First-principles data

Formula & System & Theory & E(+1/0) - E_VBM [eV] & Donor ionization energy (+1/0) [eV] \\
\hline
monoclinic monocalcium gallate & silicon incorporated on the gallium sublattice, site 4e at 0.29 0.61 0.62 & DD-RSH-CAM & 6.76 & 0.05 \\